a-InGaZnO (In:Ga:Zn = 2:3:1), O atom (bonded to 2 In, 1 Ga and 1 Zn; 3.98 Å from the defect) at interstitial H (charge -1; as a hydroxyl; nearest metals Ga at 2.3 Å, Ga at 2.4 Å, Ga at 2.5 Å, In at 2.5 Å and In at 2.8 Å); r2SCAN (remark: such values missed their lab check; a learned potential made the glass; it may ionize in a larger cell; metals trap two of the electrons, and in HSE06 such forms are almost never as stable as charge +1); ¹⁷O quadrupolar coupling constant C_Q: -3.33 MHz; electric field gradient asymmetry parameter: 0.03